Computed values

## Ti2NiZn in P4/mmm
MACE-MPA-0 (machine-learned potential) results
bulk modulus: 125 GPa